Computed values

compound & case & method & remark & result \\
\hline
a free-standing (001) film of 6 cation layers cut from polar orthorhombic (Pca21) HfO2 & polar axis c, with 2 H2O taken up on each face per 26 Å² cell, faces named by its polarization as cut & one-shot HSE06 on r2SCAN+rVV10 orbitals and geometries & not checked against measurements; the film left that phase as it relaxed, and what it became depends on the search; sensitive to the arrangement of H; the k-mesh can miss a band edge & ionisation energy (polarization's positive face) 7.78 eV; ionisation energy (polarization's negative face) 7.78 eV; electron affinity (polarization's positive face) 1.92 eV; electron affinity (polarization's negative face) 1.91 eV; computed band gap (counting any surface states) 5.86 eV \\
substrate-free ZrO₂ film 8 cation layers thick, cut parallel to the (210) plane of the antipolar Pbca crystal & Miller indices referred to a 10.1 × 5.3 × 5.1 Å cell, clean surface & r2SCAN+rVV10 & the same calculation in HSE06 missed its lab check; the k-mesh can miss a band edge & ionisation energy (from the bulk band edge, mean of both faces) 6.26 eV \\